DFT results

Crystal; System; Method; Remark; Switching barrier [meV per formula unit]; Energy of the reversed state relative to the start, with the dopants left in place [meV per formula unit]; Spontaneous polarization (half the charge switched along c) [μC/cm²]
vacancy-compensated Y-doped Pca2₁ Hf0.5Zr0.5O2, Y on 6.25% of cation sites and vacancies on 1.56% of O sites; film orientation (111), biaxial strain +2%, one Hf15Zr15Y2O63 SQS, switching path: uniform, via Pbcm, oxygen through the cation planes; GGA-PBEsol; not checked against measurements; 159.9; -3.1; 69.7